Simulation summary

tetragonal (P42/nmc) HfO₂ co-doped with 6.25 at.% Y and 6.25 at.% Nb (cation basis), Hf₂₈Y₂Nb₂O₆₄ SQS supercell, one configuration, matched to the polar phase's (001) plane at -2% biaxial strain, own lowest-energy orientation by r2SCAN+rVV10 (remark: not checked against measurements; the tetragonal cell is distorted, and is tetragonal only on average) => mean high-frequency relative permittivity 4.75
tetragonal (P42/nmc) HfO2 with Y on 12.5% of the cation sites and compensating vacancies on 3.12% of the O sites, with the dopants filling adjacent cation planes in turn, normal to the polar phase's a axis, no external stress, supercell composition Hf₂₈Y₄O₆₂ by HSE06 (remark: not checked against measurements; the tetragonal cell is distorted, and is tetragonal only on average) => mean high-frequency relative permittivity 4.32
tetragonal ZrO₂ in P42/nmc with Y at 6.25% and Gd at 6.25% of the cation sites and O vacancies at 3.12% of the O sites for charge neutrality, 0 GPa, Zr₂₈Y₂Gd₂O₆₂ quasirandom supercell, single configuration by HSE06 (remark: not checked against measurements; the tetragonal cell is distorted, and is tetragonal only on average) => mean high-frequency relative permittivity 4.59
tetragonal (P42/nmc) HfO₂ doped with 6.25 at.% Si (cation basis), Hf₃₀Si₂O₆₄ SQS supercell, one configuration, matched to the polar phase's (001) plane at 0% biaxial strain, own lowest-energy orientation by r²SCAN (remark: not checked against measurements; the tetragonal cell is distorted, and is tetragonal only on average) => mean high-frequency relative permittivity 4.58
monoclinic (P21/c) Hf0.25Zr0.75O2 with Gd on 12.5% of the cation sites and compensating vacancies on 3.12% of the O sites, stress-free, one quasi-random Zr21Hf7Gd4O62 cell by PBEsol (remark: not checked against measurements) => mean high-frequency relative permittivity 5.07
ZrO₂ (T phase, P42/nmc symmetry), on a (101) polar-phase template at +2% epitaxial strain, each phase in its own minimum-energy orientation by PBEsol (remark: not checked against measurements) => mean high-frequency relative permittivity 5.54
Y-doped, O-deficient tetragonal ZrO₂ (P42/nmc) with Y on 6.25% of cation sites and compensating vacancies on 1.56% of O sites, Zr₃₀Y₂O₆₃ SQS supercell, one configuration, matched to the polar phase's (111) plane at +1% biaxial strain, own lowest-energy orientation by r2SCAN+rVV10 (remark: not checked against measurements) => mean high-frequency relative permittivity 5.00
tetragonal (P42/nmc) Hf0.5Zr0.5O2 with La on 6.25% of the cation sites and compensating vacancies on 1.56% of the O sites, clamped to the polar phase's (111) plane at +2% biaxial strain, in its own lowest orientation, one quasi-random Hf15Zr15La2O63 cell by PBEsol (remark: not checked against measurements; the tetragonal cell is distorted, and is tetragonal only on average) => mean high-frequency relative permittivity 5.25